First-principles data

At the r2SCAN+D4 level, Hf3TiTe2 (space group P4mm) shows a calculated E_g of 0.0 eV.

At the r2SCAN level, RbSr2Th2Ti4VO16 (space group P21/c) shows a density of 5.99 g/cm^3, a decomposition energy ΔE_d (compound minus competing phases) of 49 meV atom⁻¹ and an atomisation energy per atom of 6.67 eV/atom.

According to r2SCAN, Y2NiN (space group Cmcm) has a density of 6.05 g/cm^3, a decomposition energy ΔE_d (compound minus competing phases) of 77 meV atom⁻¹, an atomisation energy per atom of 5.51 eV/atom and a total density of states (TDOS) at E_F of 0.46 per eV per atom.

According to the study of adsorption in HSE06+D4 (starting from r2SCAN's structures), CuAg₅(131) surface (space group Cmmm) has a hydrogen adsorption energy E_ads at the HSE06-D4 level of -0.09 eV, a ΔE_ads(CO) at the HSE06-D4 level of -0.77 eV and an E_ads(H) − E_ads(CO) (HSE06+D4) of 0.68 eV.

At the DD-r2SCANH with spin-orbit coupling level, ordered Mg₀.₄Cd₀.₂Zn₀.₄S (space group I4̄m2) shows a smallest vertical gap relative to the band gap E_g, both from DD-r2SCANH of 0.00 eV.

At the r2SCAN+U level, MnSb2SiO6 (space group P-1) shows a shear modulus μ of 13 GPa and a Young's modulus of 35 GPa.

At the r2SCAN level, BiB₃S₆ (space group P6₃/m) shows a magnetization M of 0.0 μB per atom.

According to r2SCAN, Yb₂ScTaO₆ (space group R3) has an average volume per atom of 13 Å^3/atom.

At the r2SCAN level, MgHf₄N₅(310) surface (space group I4/m) shows a work function φ of 1.9 eV.

According to HSE06, Cs5RbPtTe2 (space group Pnma) has a calculated E_g of 2.7 eV.

According to r2SCAN, the (110) surface of Pd6SiAs (space group Pmc21) has a work function φ of 4.8 eV.

At the r2SCAN level, NbRuGe (space group Pnma) shows a ΔE_f of -0.5 eV/atom.

At the PBEsol level, HfPd₂Ag₂ (space group Cmcm) shows a magnetization M of 0.0 μB per atom.

At the r2SCAN+U level, Cu₂HfO₄ (space group I4₁/a) (remark: the magnetic order is undecided) shows a magnetization M of 0.0 μB per atom.

According to HSE06, LiScZrSn₂Ta₂O₁₃ (space group P2₁) has a magnetization M of 0.0 μB per atom.

According to r2SCAN, TaSbO₄F₂ (space group P3̄m1) has a B_0 of 57 GPa.